Simulation summary

When Bi2Te [P-3m1] is calculated with r²SCAN, the spin polarisation of the current, negative for the minority spin is 0.00 %, the lowest plasma frequency of any direction is 10.01 eV, the highest plasma frequency of any direction is 10.42 eV, the resistivity times mean free path is 7.2 10⁻¹⁶ Ω m², the resistivity times mean free path, along the best axis is 7.0 10⁻¹⁶ Ω m² and the resistivity times mean free path, along the worst axis is 7.3 10⁻¹⁶ Ω m².
When CaNd2Te8Se2 [P-4m2] is calculated with r²SCAN, the spin polarisation of the current, negative for the minority spin is 0.00 %, the lowest plasma frequency of any direction is 0.24 eV, the highest plasma frequency of any direction is 8.62 eV, the resistivity times mean free path is 16.0 10⁻¹⁶ Ω m², the resistivity times mean free path, along the best axis is 10.7 10⁻¹⁶ Ω m² and the root-mean-square Fermi velocity is 15.48 10⁵ m/s.
We ran r²SCAN on TiTa3N4 [Pm-3m] and found that its spin polarisation of the current, negative for the minority spin is 0.00 %, its lowest plasma frequency of any direction is 10.41 eV, its highest plasma frequency of any direction is 10.41 eV, its resistivity times mean free path is 4.8 10⁻¹⁶ Ω m², its resistivity times mean free path, along the best axis is 4.8 10⁻¹⁶ Ω m² and its resistivity times mean free path, along the worst axis is 4.8 10⁻¹⁶ Ω m².
We ran r²SCAN on Rh2Ir [Immm] and found that its spin polarisation of the current, negative for the minority spin is 0.00 %, its lowest plasma frequency of any direction is 7.98 eV, its highest plasma frequency of any direction is 8.90 eV, its resistivity times mean free path is 4.4 10⁻¹⁶ Ω m², its resistivity times mean free path, along the best axis is 3.9 10⁻¹⁶ Ω m² and its resistivity times mean free path, along the worst axis is 4.8 10⁻¹⁶ Ω m².
When HgBS [P-3m1] is calculated with r2SCAN+rVV10, the spin polarisation of the current, negative for the minority spin is 0.00 %, the root-mean-square Fermi velocity is 7.98 10⁵ m/s, the resistivity times mean free path is 40.9 10⁻¹⁶ Ω m², the resistivity times mean free path, along the best axis is 27.5 10⁻¹⁶ Ω m², the plasma frequency along a is 4.17 eV and the plasma frequency along b is 4.17 eV.
When IrTe2 [P-3m1] is calculated with r²SCAN, the spin polarisation of the current, negative for the minority spin is 0.00 %, the lowest plasma frequency of any direction is 4.00 eV, the highest plasma frequency of any direction is 5.46 eV, the resistivity times mean free path is 13.3 10⁻¹⁶ Ω m², the resistivity times mean free path, along the best axis is 11.3 10⁻¹⁶ Ω m² and the resistivity times mean free path, along the worst axis is 20.4 10⁻¹⁶ Ω m².
We ran r²SCAN on Ca3IrN3 [Cmcm] and found that its spin polarisation of the current, negative for the minority spin is 0.00 %, its lowest plasma frequency of any direction is 0.69 eV, its highest plasma frequency of any direction is 1.78 eV, its resistivity times mean free path is 41.9 10⁻¹⁶ Ω m², its resistivity times mean free path, along the best axis is 29.5 10⁻¹⁶ Ω m² and its resistivity times mean free path, along the worst axis is 167.0 10⁻¹⁶ Ω m².
When TiTa3C4 [Pm-3m] is calculated with r²SCAN, the spin polarisation of the current, negative for the minority spin is 0.00 %, the lowest plasma frequency of any direction is 7.21 eV, the highest plasma frequency of any direction is 7.21 eV, the resistivity times mean free path is 8.3 10⁻¹⁶ Ω m², the resistivity times mean free path, along the best axis is 8.3 10⁻¹⁶ Ω m² and the resistivity times mean free path, along the worst axis is 8.3 10⁻¹⁶ Ω m².